Formula & Space group & System & Method & Result & experimental value \\
\hline
Y₃SbTe₂ & #71 & - & MACE-MPA-0 (machine-learned potential) & enthalpy of formation -1.3 eV/atom & - \\
LaAg₂Al₂ & #139 & uniaxially strained by +3% along [110], zero transverse strain & r2SCAN meta-GGA & minimum optical phonon frequency ω_min at the Γ point (imaginary modes negative) 52.17 cm-1 & - \\
AuCu₂ & #71 & - & DFT-LDA & computed band gap 0.0 eV & - \\
TiCu₂Al & #225 & ε_biax = +0.8% in the (001) plane & DFT (PBEsol) & density of states N(E) averaged over approximately E_F ± 0.2 eV 0.425 states/eV per atom; mean magnitude of the group velocity on the Fermi surface 4.941 10⁵ m/s; energy difference ΔE with respect to the unstrained lattice 0.567 meV atom⁻¹; direction-averaged in-plane stress σ_ip (positive for tension) 1.006 GPa & - \\
Sr4SbCl5 & Immm & - & BLYP & minimum optical phonon frequency ω_min at the Γ point (imaginary modes negative) 36.47 cm-1 & - \\
KLiNb₂O₆ & #160 & - & r2SCAN+D3(BJ)-ATM & mean atomic volume 13 Å3/atom & - \\
Zr₂CoNi & #11 & ε_biax = +1% in the (001) plane & HSE06 hybrid DFT & computed band gap 0.0 eV & - \\
AlSI & #12 & - & rev-vdW-DF2 & minimum optical phonon frequency ω_min at the Γ point (imaginary modes negative) 30.74 cm-1; isotropic average of the lattice thermal conductivity tensor at room temperature 2.916 W m⁻¹ K⁻¹; κ_l,avg (300 K, no isotope scattering) 2.924 W m⁻¹ K⁻¹ & - \\
Mg₆Zn₂N & #225 & - & HSE06 hybrid DFT & computed band gap 0.0 eV & - \\
Ta4Cr3 & P6/mmm & - & r2SCAN+rVV10 & mean atomic volume 15 Å3/atom & - \\
Ga₅P₄As & #82 & - & HSE06 hybrid DFT & computed band gap 2.2 eV & GaP0.8As0.2 (alloy, F-43m): band gap = 2.06 eV (polycrystal, indirect, photovoltaic and luminescence) \\
CaMgAsI & R-3m & - & PET-OMat-S+D3(BJ) (machine-learned potential) & G_Hill 15.32 GPa; modulus of elasticity (Hill average) 38.92 GPa; elastic stiffness c11 69.20 GPa; elastic stiffness c12 23.16 GPa; elastic stiffness c13 12.20 GPa; elastic stiffness c33 36.72 GPa & - \\